Ge(100)-(2×1):H (one H on each dimer atom) with 3.1 H per nm² replaced by F, surface area of 1.28 nm² per cell / r2SCAN+rVV10 (remark: this method missed its lab check on level shifts) / vacuum-level shift ΔE_vac from the unmodified surface, with the slab-interior potential as reference 1.19 eV
SnO2(110) (rutile), originally bare, carrying 9.3 adsorbed H per nm², surface area of 1.29 nm² per cell / HSE06//r2SCAN+rVV10 (remark: a rebuilt layer, which a real surface needn't reach; sensitive to the slab's thickness) / vacuum-level shift ΔE_vac from the unmodified surface, with the slab-interior potential as reference -2.53 eV
reconstructed hydroxylated tetragonal SrTiO3(001) with SrO termination, μ2-OH bridging two Sr plus lattice OH, after substitution of 3.3 OH/nm² by F, surface area of 1.21 nm² per cell / RPBE//r2SCAN+rVV10 / vacuum-level shift ΔE_vac from the unmodified surface, with the slab-interior potential as reference 1.11 eV
β-Si3N4(10-10) with 4.5 NH2 and 4.5 NH per nm², after adsorbing 6.0 HF per nm², 1.32 nm² cell / HSE06//r2SCAN+rVV10 / vacuum-level shift ΔE_vac from the unmodified surface, with the slab-interior potential as reference 0.05 eV
GaN(10-10) carrying 2.0 × 10¹⁴ HCl cm⁻² on a termination of one NH2 per top Ga and one H per top N, surface area of 0.99 nm² per cell / RPBE//r2SCAN+rVV10 / vacuum-level shift ΔE_vac from the unmodified surface, with the slab-interior potential as reference 0.98 eV